reaction Ru(CH2CHCH2)(cod)* → Ru(cod)* + CH2CHCH2* on Ru(0001), cod: 1,5-cyclooctadiene / r2SCAN+rVV10//rev-vdW-DF2 (remark: this method puts whole depositions too far uphill) / reaction energy (each species adsorbed separately) -0.25 eV
α-cristobalite SiO$_{2}$(101) surface with 4.9 single silanol groups/nm², reaction O-AlCl2* + OH → O-AlCl(OH)* + Cl (ligand's substitution by a radical; following O-H* + AlCl3 → O-AlCl2* + HCl; the grafted Al is bonded to one O and one OH of the surface), 1.63 nm² surface cell / rev-vdW-DF2//r2SCAN+rVV10 (remark: not checked against measurements) / reaction energy (from the separated reactants to the separated products) -0.70 eV / reaction energy (from the separated reactants to the adsorbed products, before desorption) -1.24 eV / desorption energy of the gaseous product 0.54 eV
clean AlN (10$\bar{1}$0), reaction H2O(g) → OH* + H* (dissociative adsorption; OH goes to the Al atom and H to the N atom) at two bonded surface atoms (bare Al and bare N), surface cell area 1.23 nm² / RPBE//r2SCAN+rVV10 (remark: not checked against measurements) / reaction energy (from the separated reactants to the product) -2.59 eV
surface reaction NH* + O* → OH* + N* on the Si-terminated tetragonal WSi$_{2}$(112) surface / rev-vdW-DF2 (remark: not checked against measurements; the surface itself rearranges) / reaction energy (each species adsorbed separately) 0.00 eV
amorphous HfO2 with 6.7 OH per nm², reaction O-H* + AsH3 → O-AsH2* + H2, 1.19 nm² cell / rev-vdW-DF2//r2SCAN+rVV10 (remark: not checked against measurements; one patch of a glass that a learned potential made) / reaction energy (from the separated reactants to the adsorbed products) 0.32 eV / reaction energy (from the separated reactants to the separated products) 0.41 eV / desorption energy of the gaseous product 0.08 eV
non-crystalline Hf$_{2}$Si$_{2}$O$_{5}$N$_{2}$, reaction Hf-N + H2O → Hf-OH + H-N of one molecule with one Hf-N bond, at one 2.17 Å bond picked as typical, with the attacked Hf bonded to 3 N and 5 O, and the leaving N to 1 Si and 3 Hf at angles of 90°, 109° and 125° to the bond / rev-vdW-DF2 on r2SCAN+rVV10 geometries (remark: the same calculation in r2SCAN+rVV10 missed its lab check on reaction energies; a learned potential made the glass; other bonds change too; the search is unsure in glasses with a metal; the attacked bond doesn't fully break) / reaction energy (from the free gas and the empty glass, negative if favourable) 0.49 eV
cyclo[C(CHCH)CHCHCHCH]* + * → cyclo[C(CHC)CHCHCHCH]* + H* over Rh(111) / RPBE//rev-vdW-DF2 (remark: not checked against measurements) / reaction energy (each species adsorbed separately) 0.02 eV
splitting of chemisorbed BF into boron and fluorine adatoms on Mo(321) pre-covered by boron at 23.4 atoms/nm², 1.11 nm² surface supercell / RPBE//rev-vdW-DF2 (remark: not checked against measurements; the surface itself rearranges; the layer rearranges into a lower form than its reference; the layer has a lower arrangement that the search missed) / reaction energy (each species adsorbed separately) 0.55 eV
Co(CO)$_{3}$(ads) → Co(CO)$_{2}$(ads) + CO(ads) on mixed-terminated (Al/Co) CoAl(110) / RPBE//rev-vdW-DF2 (remark: this method puts whole depositions too far uphill) / reaction energy (each species adsorbed separately) -0.70 eV
the reaction Si2H6* + Cl* → SiH3SiH2* + HCl* on Si-terminated tetragonal MoSi2(112) / r2SCAN+rVV10//rev-vdW-DF2 (remark: not checked against measurements) / reaction energy (each species adsorbed separately) 0.61 eV
germanium monolayer on silicon (001)-(2×1), hydrogen-passivated away from the reaction site, reaction C(CH3)3* → H* + CH2C(CH3)2(g) (β-hydride elimination; the group's β H atom goes to the Ge atom that bore the alkyl) at the two atoms of one dimer (Ge-C(CH3)3 and Ge-H), surface cell area 2.36 nm² / RPBE//r2SCAN+rVV10 (remark: not checked against measurements) / reaction energy (to the separated products) 0.31 eV
reaction Ir(cod)* + O* → Ir* + cyclo[CH(O)CH2CH2CHCHCH2CH2CH]* on Ir(211), cod: 1,5-cyclooctadiene / r2SCAN+rVV10//rev-vdW-DF2 (remark: this method puts whole depositions too far uphill) / reaction energy (each species adsorbed separately) 1.13 eV